[r2SCAN] CoRhIr2 (space group C2/m): net magnetic moment μ = 0.00 μB per atom